Relaxed structures from a DFT study of the reaction Ge-S + HCl → Ge-Cl + H-S of one molecule with one Ge-S bond in amorphous GeS2

They can include metastable forms, forms that only their symmetry keeps from distorting, and reference structures, such as a clean host or a free molecule. Many lattices were held, and may come from another functional. Learned potentials proposed many of the starting structures, and made any amorphous part.

A cell of the film with the gas or its products, at a minimum along the reaction's path (1 Cl, 34 Ge, 1 H and 68 S atoms), relaxed in r2SCAN+rVV10:
104
Lattice="14.2272 -0.506 -0.2694 -0.4962 14.2241 -0.0402 -0.2698 -0.0432 13.937" pbc="T T T"
Ge 9.895 1.493 0.17
Ge 12.728 3.235 0.244
Ge 6.843 1.397 0.343
Ge 2.58 8.862 0.365
S 8.576 10.057 0.656
S 13.529 1.223 0.795
S 4.732 1.5 0.939
S 8.637 6.254 1.074
S 12.659 11.94 1.109
S -0.148 5.407 1.198
S 11.671 8.53 1.295
S 10.859 3.262 1.431
Ge 10.972 6.045 1.454
S 5.786 8.081 1.525
S 5.593 11.838 1.689
Ge 8.007 8.193 1.817
Ge 0.615 11.652 1.792
S 8.306 1.025 1.88
S 5.419 4.932 2.002
S 2.811 9.401 2.524
Ge 4.978 9.846 2.541
S 2.308 2.742 2.635
Ge 4.523 3.001 2.586
Ge 12.181 10.372 2.561
S -0.08 10.314 3.595
Cl 1.202 13.658 3.63
S 2.023 6.267 3.694
S 11.399 6.169 3.773
Ge 6.02 12.233 3.823
S 12.083 0.11 4.022
S 13.589 3.386 3.955
S 8.356 8.433 3.996
S 8.161 12.718 4.036
Ge 6.185 4.887 4.119
Ge 1.579 4.14 4.2
S 10.673 10.722 4.151
S 8.367 4.646 4.405
S 4.705 13.857 4.546
S 5.477 2.825 4.582
Ge 9.456 6.595 4.638
H 0.508 13.084 4.586
S 5.484 10.241 4.67
Ge 13.102 1.672 5.294
Ge 11.432 12.493 5.253
S 5.384 6.55 5.386
Ge 3.193 6.173 5.589
S 8.286 1.273 6.117
S 13.428 11.974 6.136
S 2.548 4.117 6.215
Ge 8.161 13.292 6.171
S 0.723 1.394 6.579
S 11.489 2.367 6.652
Ge 4.823 13.402 6.712
S 9.489 7.376 6.767
S 13.02 5.835 6.92
S 2.461 7.798 6.946
S 2.941 12.255 6.959
S 10.112 12.705 7.062
S 6.614 12.204 7.342
S 13.573 13.629 7.366
S 6.969 4.031 7.639
Ge 7.166 1.839 7.935
Ge 12.413 3.935 7.936
S 5.104 0.96 8.047
Ge 11.203 6.619 7.956
S 5.691 8.35 8.278
Ge 3.732 7.447 8.733
S 10.714 4.749 9.124
S 3.781 5.255 9.113
S 0.774 11.005 9.186
Ge 2.667 12.184 9.157
S -0.165 3.405 9.305
S 11.989 8.276 9.272
S 8.568 9.29 9.384
Ge 5.886 4.631 9.5
S 8.446 1.355 9.727
S 2.614 -0.081 10.11
Ge 6.882 8.043 10.124
S 4.581 11.521 10.114
S 2.628 8.337 10.452
S 5.185 2.897 10.74
S 7.307 5.901 10.66
Ge 10.325 8.79 10.657
S 13.4 -0.127 11.184
S 0.294 11.165 11.173
Ge 7.001 1.775 11.341
Ge 4.098 9.731 11.335
Ge -0.35 4.125 11.382
S -0.098 6.322 11.41
Ge 0.549 13.374 11.45
S 11.884 3.169 12.028
S 6.018 8.863 11.999
S 10.93 10.489 11.999
S 9.742 7.358 12.27
S 6.432 -0.031 12.499
S 1.322 3.168 12.501
S 7.756 2.991 13.112
Ge 0.222 1.328 13.188
S 3.299 10.52 13.256
Ge 0.502 6.62 13.514
S 1.192 13.92 13.533
Ge 10.073 9.167 13.578
S 2.725 6.677 13.844
S 0.128 8.803 13.865

A cell of the film after the reaction (1 Cl, 34 Ge, 1 H and 68 S atoms), relaxed in r2SCAN+rVV10:
104
Lattice="14.2272 -0.506 -0.2694 -0.4962 14.2241 -0.0402 -0.2698 -0.0432 13.937" pbc="T T T"
Ge 9.88 1.557 0.166
Ge 12.769 3.241 0.228
Ge 2.566 8.895 0.342
Ge 6.832 1.432 0.368
S 8.602 10.073 0.697
S 13.532 1.224 0.833
S 4.727 1.502 0.977
S 8.679 6.276 1.129
S -0.072 5.383 1.156
S 12.541 12.118 1.173
S 10.892 3.329 1.401
S 11.706 8.6 1.366
Ge 11.015 6.073 1.512
S 5.806 8.095 1.547
Ge 0.642 11.901 1.473
S 5.615 11.863 1.67
S 8.318 1.101 1.895
Ge 8.024 8.213 1.867
S 5.409 4.933 2.02
S 2.806 9.487 2.478
Ge 4.983 9.879 2.523
Ge 12.126 10.502 2.546
Ge 4.512 3.004 2.627
S 2.306 2.707 2.722
Cl 1.387 13.356 3.005
S -0.131 10.215 3.586
S 2.041 6.302 3.688
S 11.412 6.181 3.826
Ge 5.988 12.28 3.81
S 13.591 3.421 3.937
S 12.044 0.138 4.026
S 8.362 8.453 4.049
S 8.13 12.766 4.039
Ge 6.187 4.913 4.136
Ge 1.582 4.181 4.211
S 10.695 10.762 4.207
S 8.368 4.668 4.438
H 0.11 11.277 4.385
S 4.651 13.899 4.513
S 5.478 2.858 4.619
Ge 9.464 6.611 4.685
S 5.458 10.284 4.657
Ge 13.133 1.684 5.256
Ge 11.396 12.566 5.308
S 5.391 6.59 5.385
Ge 3.202 6.213 5.592
S 8.262 1.345 6.121
S 2.527 4.176 6.238
Ge 8.112 13.36 6.167
S 13.313 11.989 6.278
S 0.772 1.349 6.448
S 11.53 2.362 6.639
Ge 4.78 13.475 6.685
S 9.532 7.385 6.815
S 2.493 7.85 6.948
S 2.889 12.35 6.942
S 13.066 5.824 6.97
S 10.039 12.763 7.087
S 6.558 12.271 7.327
S -0.144 -0.011 7.676
S 6.97 4.095 7.684
Ge 7.135 1.895 7.937
Ge 12.444 3.907 7.947
S 5.064 1.034 8.022
Ge 11.239 6.598 7.998
S 5.729 8.342 8.3
Ge 3.751 7.47 8.74
S 10.74 4.715 9.138
S 3.769 5.282 9.136
S 0.792 11 9.14
Ge 2.663 12.212 9.139
S -0.141 3.329 9.286
S 12.025 8.243 9.332
S 8.604 9.273 9.424
Ge 5.87 4.66 9.544
S 8.408 1.369 9.726
S 2.582 -0.081 10.146
S 4.588 11.548 10.069
Ge 6.894 8.058 10.167
S 2.646 8.371 10.451
S 7.268 5.919 10.748
Ge 10.358 8.782 10.703
S 5.16 2.914 10.762
S 0.262 11.124 11.116
S 13.356 -0.179 11.237
Ge 4.102 9.78 11.324
Ge 6.982 1.796 11.354
Ge -0.28 4.046 11.367
S 0.038 6.232 11.353
Ge 0.506 13.326 11.436
S 11.941 3.145 12.011
S 6.028 8.943 12.013
S 10.96 10.498 12.031
S 9.783 7.368 12.338
S 6.433 -0.006 12.528
S 1.365 3.055 12.499
S 7.736 3.028 13.119
Ge 0.202 1.274 13.228
S 3.269 10.567 13.228
Ge 0.57 6.596 13.466
S 1.171 13.83 13.542
Ge 10.108 9.192 13.622
S 2.785 6.72 13.834
S 0.117 8.751 13.836

A cell of the film after the reaction (1 Cl, 34 Ge, 1 H and 68 S atoms), relaxed in r2SCAN+rVV10:
104
Lattice="13.929 0.1517 0.3745 0.147 13.489 0.2666 0.3714 0.2651 14.7419" pbc="T T T"
Ge 6.39 1.392 0.595
Ge 8.855 6.313 0.595
S 1.292 10.783 0.737
S 3.222 2.858 0.915
S 12.157 2.144 1.11
S 4.744 5.832 1.588
S 10.089 7.873 1.619
Ge 2.683 6.684 1.687
S 13.201 8.398 2.241
S 8.395 5.067 2.397
Ge 1.031 9.457 2.501
S 1.285 0.819 2.622
S 6.167 1.933 2.739
S 1.355 5.218 2.724
Ge 13.004 1.086 2.908
S 11.892 5.082 3.017
S 2.961 8.448 2.996
S 12.034 12.647 3.065
Ge 10.055 6.318 3.231
S 7.041 8.758 3.167
Ge 13.456 6.574 3.477
S 4.814 11.834 3.863
S 8.129 12.337 3.854
Ge 6.252 13.526 4.15
Ge 6.711 10.672 4.256
S 3.413 3.052 4.44
S 6.093 7.363 4.362
S 0.774 10.565 4.402
Ge 1.655 1.714 4.642
S 10.898 9.963 4.558
Ge 12.588 11.383 4.832
S 12.323 1.819 4.923
S 9.66 6.879 5.353
S 13.791 3.122 5.508
S 13.413 7.206 5.62
Ge 11.429 8.189 5.772
S 6.026 0.916 5.942
S 2.332 13.391 6.085
S 5.728 4.715 6.287
S 7.099 10.182 6.393
Ge 3.649 3.898 6.49
Ge 6.159 8.201 6.464
S 2.054 5.482 6.585
Ge 4.025 0.537 6.882
S 4.025 8.717 6.936
S 12.617 12.253 6.895
Ge 2.961 7.047 7.91
S 9.405 3.886 8.012
S 11.45 8.587 7.957
S 3.517 2.365 8.101
S 7.336 7.216 8.109
Ge 11.558 10.793 8.228
S 4.674 12.161 8.236
Ge 6.049 5.431 8.373
S 9.416 11.426 8.387
S 1.354 8.148 9.023
S 7.557 0.775 9.228
S 11.497 0.6 9.381
S 12.617 4.353 9.369
S 4.135 5.888 9.377
Ge 8.232 2.851 9.601
Ge 9.594 13.149 9.761
Ge 10.485 4.537 9.867
Ge 3.211 11.881 9.892
S 1.606 13.421 9.913
S 6.426 4.028 10.054
S 12.719 10.668 10.167
Ge 2.567 9.523 10.342
S 1.662 4.564 10.382
S 9.787 6.558 10.483
S 4.531 8.617 10.795
Ge 11.997 12.495 11.181
S 9.64 3.023 11.303
H 1.663 13.514 11.258
Ge 13.479 4.616 11.42
S 7.44 9.905 11.615
S 4.457 12.249 11.738
S 9.866 12.318 11.841
S 3.767 2.23 12.019
Ge 5.288 10.209 12.132
S 13.086 6.671 12.19
S 1.375 9.895 12.231
Ge 2.694 4.175 12.3
S 12.869 2.669 12.371
Ge 10.874 6.78 12.42
S 4.322 5.604 12.795
S 10.631 8.921 12.99
Cl 13.124 12.793 12.966
Ge 8.469 9.282 13.503
Ge 7.819 12.676 13.601
S 1.151 4.389 13.918
S 10.372 5.258 13.968
S 1.473 0.603 14.066
Ge 3.512 1.539 14.103
Ge 2.597 9.562 14.077
S 6.877 3.603 14.231
S 7.483 7.423 14.242
Ge 14.079 2.567 14.258
S 4.821 9.833 14.27
S 2.07 7.452 14.5
Ge 4.941 4.59 14.694
S 8.645 0.672 14.862
S 8.511 10.92 14.964
S 5.299 13.637 14.976

A cell of the film after the gas was taken out (34 Ge and 68 S atoms), relaxed in r2SCAN+rVV10:
102
Lattice="13.929 0.1517 0.3745 0.147 13.489 0.2666 0.3714 0.2651 14.7419" pbc="T T T"
Ge 8.721 6.378 0.491
S 8.224 0.324 0.567
Ge 6.322 1.348 0.844
S 12.094 2.113 0.926
S 3.182 2.764 0.942
S 1.312 10.781 0.878
S 10.037 7.863 1.512
S 4.73 5.755 1.703
Ge 2.677 6.637 1.739
S 13.198 8.327 2.104
S 8.287 5.092 2.275
S 1.122 0.754 2.622
S 1.301 5.133 2.649
Ge 0.957 9.369 2.55
Ge 12.853 1.031 2.738
S 11.964 12.563 2.709
S 11.822 5.023 2.79
S 5.951 1.912 2.963
Ge 10.002 6.269 3.091
S 2.87 8.363 3.117
Ge 13.39 6.484 3.32
S 7.241 8.908 3.385
S 4.865 11.767 4.137
S 10.776 9.792 4.219
S 8.148 12.507 4.321
S 6.061 7.558 4.391
S 0.535 10.508 4.406
S 3.116 3.01 4.526
Ge 12.363 11.318 4.516
Ge 6.168 13.553 4.453
Ge 6.827 10.742 4.589
Ge 1.368 1.645 4.661
S 12.007 1.812 4.678
S 9.655 6.754 5.239
S 13.47 3.054 5.391
S 13.346 7.123 5.45
Ge 11.38 8.144 5.569
S 2.054 13.354 6.147
S 5.758 0.967 6.215
S 5.472 4.678 6.227
S 11.966 12.402 6.401
Ge 3.404 3.866 6.559
Ge 6.197 8.143 6.579
S 7.164 10.121 6.706
S 1.921 5.52 6.8
Ge 3.703 0.538 7.006
S 4.057 8.622 7.06
S 11.434 8.629 7.733
S 9.555 3.82 7.904
S 7.423 6.947 8.035
Ge 11.733 10.822 7.976
Ge 3.031 6.973 8.101
S 3.166 2.369 8.19
Ge 6.049 5.225 8.303
S 4.282 12.183 8.405
S 11.887 0.844 8.67
S 9.864 11.241 9.077
S 1.374 8.024 9.189
S 12.782 4.513 9.297
S 13.566 10.967 9.287
S 8.154 0.549 9.502
Ge 8.465 2.737 9.53
S 4.307 5.845 9.521
Ge 10.626 4.598 9.715
S 6.427 3.573 9.757
Ge 10.372 13.23 9.957
Ge 2.826 11.932 10.083
S 9.873 6.613 10.285
Ge 13.216 12.941 10.26
S 1.731 4.667 10.457
Ge 2.404 9.519 10.509
S 1.296 13.556 10.475
S 4.449 8.759 10.86
S 9.854 3.118 11.21
Ge 13.524 4.647 11.408
S 7.374 10.224 11.636
S 11.575 12.813 11.829
S 4.202 12.342 11.852
S 3.765 2.203 12.032
S 12.957 2.633 12.248
Ge 5.197 10.371 12.176
S 13.019 6.624 12.325
Ge 10.791 6.798 12.31
Ge 2.737 4.164 12.356
S 1.226 9.859 12.4
S 10.549 8.956 12.833
S 4.404 5.535 12.887
Ge 8.421 9.38 13.435
S 10.079 5.29 13.786
Ge 7.971 12.822 13.763
S 1.159 4.348 13.936
S 1.456 0.543 14.061
Ge 3.508 1.463 14.101
Ge 14.103 2.521 14.171
S 7.339 7.603 14.239
Ge 2.572 9.591 14.175
S 4.79 9.94 14.312
S 6.887 3.515 14.42
S 2.173 7.44 14.511
Ge 4.941 4.514 14.802
S 8.61 10.977 14.952
S 5.335 13.591 15.006

A cell of the film with the gas or its products, at a minimum along the reaction's path (1 Cl, 34 Ge, 1 H and 68 S atoms), relaxed in r2SCAN+rVV10:
104
Lattice="14.2272 -0.506 -0.2694 -0.4962 14.2241 -0.0402 -0.2698 -0.0432 13.937" pbc="T T T"
Ge 9.89 1.454 0.216
Ge 12.71 3.192 0.232
Ge 2.49 8.85 0.189
Ge 6.837 1.459 0.27
S 8.606 10.117 0.723
S 13.562 1.196 0.79
S 4.716 1.628 0.796
S 14.009 4.925 0.863
S 8.665 6.369 1.133
S 11.812 8.54 1.286
S 10.862 3.226 1.448
S 5.76 8.164 1.515
Ge 10.994 6.084 1.555
S 5.474 11.919 1.629
S 8.224 1.078 1.874
S 5.615 5.004 1.884
Ge 7.987 8.28 1.898
S -0.161 11.835 1.964
S 2.334 3.117 2.315
Ge 4.548 3.15 2.426
S 2.709 9.389 2.381
Ge 4.892 9.926 2.472
Ge 12.615 10.09 2.794
H 0.326 13.657 2.92
S 10.782 11.024 3.627
Cl 1.668 0.141 3.68
S 1.971 6.414 3.688
Ge 1.315 11.16 3.728
Ge 5.952 12.287 3.762
S 13.608 3.437 3.882
S 11.403 6.249 3.864
S 8.119 12.663 3.947
S 12.094 0.206 3.984
Ge 6.227 4.943 4.047
Ge 1.583 4.252 4.067
S 8.344 8.529 4.072
S 5.449 2.892 4.444
S 8.392 4.715 4.438
S -0.292 9.585 4.477
S 4.693 13.931 4.509
S 5.347 10.305 4.607
Ge 9.45 6.681 4.702
Ge 11.477 12.529 5.121
Ge 13.124 1.745 5.26
S 5.389 6.599 5.304
Ge 3.203 6.213 5.527
S 8.297 1.265 6.034
S 2.576 4.127 6.068
S 13.401 11.99 6.112
Ge 8.156 13.277 6.077
S 11.455 2.489 6.535
S 0.668 1.455 6.66
Ge 4.825 13.439 6.67
S 9.515 7.465 6.828
S 2.494 7.813 6.92
S 2.938 12.301 6.9
S 10.094 12.612 6.907
S 13.05 5.891 7.002
S 6.605 12.215 7.27
S 13.43 13.662 7.329
S 7.042 4.042 7.589
Ge 7.209 1.843 7.872
Ge 12.375 3.959 7.924
S 5.135 0.993 8.011
Ge 11.218 6.667 8.016
S 5.749 8.382 8.249
Ge 3.794 7.455 8.682
S 3.854 5.259 9.02
S 10.686 4.777 9.125
S 0.786 10.995 9.1
Ge 2.658 12.2 9.093
S -0.273 3.31 9.274
Ge 5.957 4.65 9.446
S 12.014 8.305 9.358
S 8.605 9.367 9.449
S 8.495 1.343 9.656
S 2.579 -0.07 10.028
Ge 6.916 8.079 10.114
S 4.575 11.549 10.062
S 2.658 8.33 10.389
S 7.364 5.936 10.616
S 5.257 2.93 10.699
Ge 10.351 8.846 10.732
Ge 13.835 3.541 11.076
S 0.283 11.156 11.082
S 13.392 -0.154 11.174
Ge 7.069 1.787 11.282
S -0.09 6.235 11.313
Ge 4.104 9.747 11.264
Ge 0.549 13.361 11.397
S 11.849 3.121 12.022
S 6.006 8.877 11.978
S 10.941 10.559 12.075
S 6.46 -0.001 12.447
S 9.764 7.423 12.353
S 1.3 3.133 12.466
S 7.84 2.995 13.051
Ge 0.24 1.276 13.176
S 3.258 10.522 13.177
Ge 0.472 6.565 13.418
S 1.213 13.866 13.477
S 0.058 8.743 13.708
Ge 10.111 9.227 13.662
S 2.698 6.66 13.793

A cell of the film with the gas or its products, at a minimum along the reaction's path (1 Cl, 34 Ge, 1 H and 68 S atoms), relaxed in r2SCAN+rVV10:
104
Lattice="14.2272 -0.506 -0.2694 -0.4962 14.2241 -0.0402 -0.2698 -0.0432 13.937" pbc="T T T"
Ge 9.844 1.486 0.158
Ge 12.734 3.178 0.183
Ge 6.796 1.541 0.322
Ge 2.46 8.926 0.252
S 13.545 1.16 0.729
S 8.57 10.102 0.716
S 4.676 1.691 0.854
S -0.197 5.416 1.104
S 8.562 6.35 1.101
S 11.754 8.498 1.265
S 10.88 3.196 1.401
Ge 10.906 6.058 1.493
S 5.679 8.207 1.534
S 5.564 11.95 1.668
S 8.224 1.122 1.879
Ge 7.912 8.266 1.878
S 5.358 5.065 2.007
S -0.403 11.945 2.331
S 2.65 9.545 2.418
Ge 4.843 9.988 2.503
S 2.228 2.871 2.615
Ge 4.436 3.135 2.551
Cl 2.225 13.642 2.645
Ge 12.442 9.971 2.897
H 3.163 13.752 3.561
S 1.955 6.405 3.683
S 11.301 6.189 3.81
S 10.626 10.851 3.827
Ge 6.05 12.294 3.796
S 12.04 0.142 3.899
S 13.522 3.463 3.866
Ge 1.006 11.147 4.016
S 8.19 12.751 4.014
Ge 6.097 4.996 4.129
S 8.244 8.487 4.062
Ge 1.501 4.278 4.163
S 13.754 8.853 4.237
S 8.27 4.715 4.425
S 5.432 -0.182 4.642
S 5.347 2.948 4.573
S 5.343 10.358 4.641
Ge 9.372 6.652 4.681
Ge 13.114 1.682 5.146
Ge 11.434 12.492 5.09
S 5.301 6.65 5.404
Ge 3.106 6.284 5.588
S 13.389 11.902 6.006
S 8.332 1.35 6.121
Ge 8.214 13.36 6.15
S 2.418 4.243 6.205
S 0.782 1.319 6.262
S 11.544 2.337 6.577
S 9.481 7.425 6.81
Ge 4.899 13.455 6.753
S 13.018 5.856 6.915
S 3.017 12.306 6.867
S 2.42 7.922 6.955
S 10.173 12.729 6.954
S 6.692 12.258 7.346
S -0.579 14.115 7.403
S 6.958 4.103 7.613
Ge 7.198 1.916 7.931
Ge 12.427 3.918 7.874
Ge 11.192 6.606 7.967
S 5.146 1.009 8.074
S 5.683 8.451 8.276
Ge 3.722 7.538 8.716
S 0.807 10.977 8.995
S 10.702 4.693 9.057
S 3.773 5.34 9.054
Ge 2.656 12.217 9.056
S -0.167 3.346 9.227
S 11.98 8.231 9.335
S 8.584 9.362 9.425
Ge 5.873 4.717 9.47
S 8.465 1.456 9.733
S 2.521 -0.06 9.96
Ge 6.867 8.135 10.127
S 4.551 11.604 10.083
S 2.624 8.395 10.453
S 7.28 5.989 10.648
S 5.178 2.993 10.72
Ge 10.321 8.804 10.706
S 0.237 11.135 10.958
S 13.344 -0.142 11.088
Ge 6.998 1.879 11.329
Ge -0.322 4.042 11.316
S -0.006 6.229 11.296
Ge 4.075 9.817 11.312
Ge 0.479 13.34 11.296
S 11.897 3.134 11.963
S 5.998 8.969 11.998
S 10.926 10.509 12.055
S 9.7 7.397 12.33
S 1.331 3.076 12.448
S 6.39 0.09 12.491
Ge 0.215 1.23 13.112
S 7.778 3.084 13.091
S 3.222 10.598 13.213
Ge 0.486 6.601 13.416
S 1.135 13.771 13.387
Ge 10.062 9.196 13.644
S 0.037 8.775 13.706
S 2.698 6.741 13.839

A cell of the film after the reaction (1 Cl, 34 Ge, 1 H and 68 S atoms), relaxed in r2SCAN+rVV10:
104
Lattice="14.2272 -0.506 -0.2694 -0.4962 14.2241 -0.0402 -0.2698 -0.0432 13.937" pbc="T T T"
Ge 9.925 1.567 0.159
Ge 12.809 3.245 0.206
Ge 2.611 8.87 0.289
Ge 6.879 1.445 0.374
S 8.595 10.104 0.743
S 13.624 1.244 0.792
S 4.777 1.509 0.992
S -0.051 5.404 1.134
S 8.714 6.319 1.12
S 11.794 8.652 1.245
S 12.505 12.057 1.151
S 10.944 3.322 1.397
Ge 11.056 6.111 1.508
S 5.799 8.114 1.552
S 5.601 11.892 1.674
S 8.37 1.101 1.894
Ge 8.021 8.228 1.887
Ge 0.949 11.548 1.879
S 5.451 4.939 2.037
H 12.59 12.997 2.123
S 2.801 9.456 2.46
Ge 4.987 9.909 2.522
Ge 4.56 3.006 2.644
Ge 12.256 10.379 2.648
S 2.353 2.701 2.727
Cl 1.661 13.296 3.055
S 2.073 6.294 3.691
S -0.042 10.384 3.733
S 11.444 6.274 3.815
Ge 6.016 12.293 3.814
S 13.622 3.415 3.916
S 12.04 0.118 4.05
S 8.169 12.73 4.031
S 8.333 8.453 4.072
Ge 1.613 4.172 4.211
Ge 6.225 4.923 4.153
S 10.691 10.742 4.159
S 8.412 4.683 4.435
S 4.743 13.938 4.547
S 5.523 2.868 4.64
Ge 9.488 6.635 4.688
S 5.45 10.301 4.656
Ge 13.157 1.689 5.249
Ge 11.462 12.494 5.305
S 5.415 6.588 5.405
Ge 3.223 6.207 5.6
S 8.329 1.302 6.132
S 2.547 4.169 6.242
S 13.426 11.997 6.206
Ge 8.172 13.313 6.166
S 0.776 1.368 6.472
S 11.541 2.396 6.603
Ge 4.841 13.445 6.703
S 9.552 7.408 6.817
S 2.504 7.845 6.948
S 2.958 12.3 6.909
S 13.087 5.859 6.97
S 10.1 12.7 7.079
S 6.62 12.232 7.333
S 14.06 -0.527 7.385
S 7.016 4.06 7.66
Ge 7.196 1.861 7.942
Ge 12.464 3.929 7.925
Ge 11.259 6.622 8.003
S 5.131 0.995 8.052
S 5.736 8.373 8.285
Ge 3.773 7.474 8.733
S 10.761 4.727 9.122
S 3.816 5.283 9.117
S 0.817 10.992 9.13
Ge 2.689 12.199 9.102
S -0.129 3.338 9.257
S 12.036 8.265 9.349
S 8.612 9.306 9.389
Ge 5.92 4.657 9.512
S 8.471 1.376 9.741
S 2.619 -0.07 10.049
Ge 6.92 8.07 10.135
S 4.609 11.565 10.079
S 2.677 8.372 10.451
S 7.329 5.931 10.687
Ge 10.348 8.818 10.689
S 5.213 2.928 10.754
S 0.328 11.156 11.115
S 13.429 -0.142 11.193
Ge -0.256 4.059 11.338
S 0.057 6.246 11.319
Ge 4.144 9.781 11.308
Ge 7.031 1.809 11.356
Ge 0.584 13.363 11.405
S 11.97 3.156 11.994
S 6.062 8.924 11.998
S 10.887 10.56 12.013
S 9.752 7.412 12.322
S 6.468 0.013 12.531
S 1.409 3.107 12.465
S 7.782 3.042 13.124
Ge 0.298 1.284 13.182
S 3.327 10.556 13.229
Ge 0.606 6.585 13.43
S 1.254 13.86 13.487
Ge 10.065 9.234 13.61
S 2.824 6.693 13.823
S 0.173 8.75 13.763

A cell of the film after the reaction (1 Cl, 34 Ge, 1 H and 68 S atoms), relaxed in r2SCAN+rVV10:
104
Lattice="13.929 0.1517 0.3745 0.147 13.489 0.2666 0.3714 0.2651 14.7419" pbc="T T T"
Ge 8.835 6.337 0.521
Ge 6.289 1.338 0.676
S 1.305 10.8 0.749
S 3.128 2.936 0.978
S 12.062 2.165 1.081
S 10.096 7.878 1.548
S 4.761 5.876 1.647
Ge 2.705 6.719 1.775
S 13.187 8.417 2.221
S 8.396 5.079 2.323
Ge 0.993 9.486 2.518
S 1.179 0.802 2.602
S 6.093 1.915 2.822
S 1.368 5.236 2.772
Ge 12.903 1.103 2.876
S 11.917 5.086 2.944
S 11.915 12.668 3.012
Ge 10.069 6.311 3.148
S 2.914 8.495 3.089
S 7.235 8.833 3.284
Ge 13.459 6.585 3.443
S 4.928 11.776 4.008
S 8.22 12.429 4.089
Ge 6.279 13.541 4.271
S 3.313 3.003 4.429
S 6.119 7.481 4.362
S 0.658 10.624 4.413
Ge 6.864 10.705 4.438
S 10.838 9.915 4.491
Ge 1.572 1.646 4.635
Ge 12.464 11.399 4.762
S 12.216 1.808 4.905
S 9.692 6.824 5.293
S 13.712 3.048 5.549
S 13.424 7.217 5.582
Ge 11.431 8.166 5.711
S 2.322 13.304 6.005
S 5.956 0.953 6.052
S 5.625 4.685 6.192
Ge 3.566 3.842 6.468
Ge 6.247 8.154 6.522
S 7.216 10.132 6.573
S 2.027 5.454 6.666
S 12.258 12.321 6.822
Ge 3.94 0.497 6.898
S 4.103 8.622 6.994
S 9.526 3.925 7.861
S 11.433 8.521 7.91
Ge 3.073 6.936 7.976
S 3.368 2.321 8.086
S 7.425 7.023 8.068
Ge 6.094 5.257 8.29
Ge 11.683 10.697 8.254
S 4.604 12.167 8.32
S 8.14 0.559 8.827
S 1.427 8 9.047
S 9.701 11.026 9.194
S 12.673 4.395 9.327
S 11.82 0.511 9.42
Ge 8.418 2.69 9.358
S 4.278 5.793 9.435
S 6.455 3.624 9.757
Ge 10.521 4.585 9.756
S 1.5 13.436 9.792
Ge 3.077 11.816 9.91
S 13.195 10.559 9.961
Ge 9.817 12.957 10.287
S 1.69 4.574 10.408
S 9.775 6.564 10.414
Ge 2.542 9.428 10.371
H 11.732 1.354 10.489
Ge 13.535 12.594 10.696
S 4.577 8.679 10.758
S 9.744 2.967 11.124
Ge 13.493 4.663 11.399
S 7.429 10.054 11.594
S 4.261 12.26 11.787
S 3.73 2.246 12.106
S 13.071 6.72 12.14
Ge 5.266 10.29 12.125
S 1.349 9.717 12.259
S 12.82 2.742 12.376
Ge 2.684 4.198 12.352
Ge 10.855 6.822 12.36
S 10.014 12.947 12.404
S 4.313 5.622 12.846
Cl 13.244 12.67 12.807
S 10.612 8.97 12.88
Ge 8.463 9.355 13.476
Ge 7.829 12.752 13.473
S 1.084 4.44 13.922
S 10.343 5.281 13.885
S 1.394 0.652 14.102
Ge 2.618 9.552 14.113
Ge 3.437 1.578 14.199
S 7.478 7.46 14.161
Ge 14.03 2.609 14.272
S 6.806 3.57 14.328
S 4.836 9.839 14.259
S 2.095 7.455 14.585
Ge 4.904 4.615 14.765
S 8.544 0.665 14.942
S 8.485 10.965 14.924
S 5.139 13.636 15.097

A cell of the film with the gas or its products, at a minimum along the reaction's path (1 Cl, 34 Ge, 1 H and 68 S atoms), relaxed in r2SCAN+rVV10:
104
Lattice="13.929 0.1517 0.3745 0.147 13.489 0.2666 0.3714 0.2651 14.7419" pbc="T T T"
S 8.284 0.453 0.299
Ge 8.798 6.198 0.565
Ge 6.307 1.241 0.702
S 12.001 2.12 0.934
S 3.117 2.772 0.998
S 1.415 10.808 0.977
S 10.076 7.731 1.578
S 4.721 5.727 1.769
Ge 2.704 6.667 1.863
S 13.197 8.354 2.176
S 8.386 4.902 2.347
S 1.02 0.812 2.587
Ge 0.937 9.41 2.637
S 1.311 5.163 2.736
Ge 12.747 1.071 2.758
S 11.82 12.61 2.792
S 5.922 1.753 2.852
S 11.899 4.996 2.912
S 6.916 8.6 3.101
Ge 10.029 6.169 3.166
S 2.817 8.377 3.289
Ge 13.409 6.52 3.41
S 7.945 12.224 3.907
S 4.648 11.602 3.95
S 10.723 9.779 4.237
Ge 6.598 10.486 4.242
Ge 6.035 13.341 4.23
S 5.961 7.226 4.312
S 3.107 2.939 4.516
S 0.431 10.595 4.479
Ge 1.276 1.695 4.621
Ge 12.241 11.361 4.583
S 11.95 1.828 4.732
S 9.634 6.733 5.283
S 13.403 3.095 5.431
S 13.334 7.18 5.542
Ge 11.338 8.143 5.595
S 5.701 0.711 6.046
S 1.861 13.389 6.124
S 5.462 4.576 6.177
S 7.112 9.95 6.335
Ge 6.173 7.97 6.444
S 11.637 12.408 6.489
Ge 3.415 3.754 6.565
Ge 3.642 0.413 6.855
S 1.921 5.385 6.891
S 4.07 8.47 7.077
S 9.669 3.994 7.821
S 11.258 8.642 7.764
S 7.421 6.868 7.959
Ge 11.671 10.8 8.015
S 3.899 11.822 7.966
S 3.268 2.193 8.169
Ge 6.105 5.1 8.248
Ge 3.09 6.824 8.167
H 5.871 11.577 8.569
S 8.536 0.499 8.947
S 13.844 10.865 8.879
Cl 6.973 11.218 9.189
S 12.086 0.794 9.315
Ge 8.638 2.672 9.3
S 12.781 4.561 9.323
S 1.489 7.884 9.348
S 6.533 3.346 9.543
S 4.387 5.66 9.534
Ge 10.619 4.692 9.725
Ge 13.82 12.851 9.668
S 10.363 11.017 9.767
Ge 3.112 11.686 10.043
S 9.872 6.668 10.411
Ge 10.382 13.149 10.43
S 1.595 13.351 10.428
S 1.742 4.538 10.463
Ge 2.587 9.347 10.637
S 4.607 8.57 11.011
S 9.861 3.09 11.099
Ge 13.535 4.624 11.428
S 4.599 12.272 11.604
S 7.586 9.907 11.789
S 3.758 2.179 12.106
Ge 5.427 10.256 12.207
S 12.915 2.635 12.287
S 13.084 6.607 12.344
Ge 2.718 4.127 12.4
Ge 10.86 6.765 12.421
S 1.394 9.901 12.46
S 10.515 13.176 12.584
S 4.341 5.534 12.941
S 10.667 8.87 13.086
Ge 8.233 12.801 13.459
Ge 8.531 9.298 13.71
S 10.201 5.169 13.833
S 1.126 4.351 13.967
S 1.393 0.549 14.074
Ge 3.461 1.452 14.178
Ge 14.048 2.537 14.21
Ge 2.694 9.618 14.274
S 6.821 3.51 14.43
S 7.431 7.458 14.365
S 4.897 10.029 14.361
S 2.229 7.489 14.627
Ge 4.89 4.499 14.85
S 8.654 11.01 15.037
S 5.239 13.532 14.963
